First-principles data

Compound  Space group  System  Method  Remark  Average electron effective mass [m_e]  experiment
orthorhombic TaYO4  Cmmm  -  PBE  doubtful  0.90  -
cubic perovskite ZrCaO3  -  4.5 GPa  LDA  -  0.48  -
trigonal NaKCl2  P-3m1  (0001) in-plane biaxial strain of -0.75%  rev-vdW-DF2  -  0.42  -
orthorhombic Pb4SSe3  Pmm2  -  rev-vdW-DF2  doubtful  0.14  -
tetragonal ZrHfPb2O6  P4/mmm  -  PBEsol  doubtful  0.26  -
monoclinic Al2GaB3N6  Cm  -  vdW-DF-C09  -  0.55  -
trigonal Pb2GeS3  P3m1  cell parameters taken from Pb2GeSe3  PBEsol  -  0.26  -
HgPbSe2  -  freestanding sheet, -1.5% equibiaxial in-plane strain  r2SCAN  -  0.10  -
tetragonal Sc2CdTe4  I-4  -  r2SCAN  doubtful  0.57  -
YSc2GaN4  Cm  at 16 GPa  PBEsol  -  0.27  -
orthorhombic ZrPbO3  Amm2  (001) in-plane biaxial strain of -2%  vdW-DF  -  0.38  -
monoclinic Zr3Hf3N4O6  Cm  +3% axial strain in the [010] direction  PBE  -  1.00  -
orthorhombic Sn3MgO4  Pmm2  -  r2SCAN+D3(BJ)  -  0.41  -
rhombohedral SnPbCl4  R-3m  -  LDA  -  0.52  -
CuPt-type GaInP2  -  (0001) in-plane biaxial strain of -1.5%  PBE+D3(BJ)  -  0.08  GaInP2 (partially ordered, R3m): electron mass = 0.08 m_e (film, from linear shift of interface free-electron to acceptor line in GaAs/GaInP2 heterostructure, magneto-photoluminescence)
Zn5Se4Te  Imm2  -  PBEsol  -  0.09  -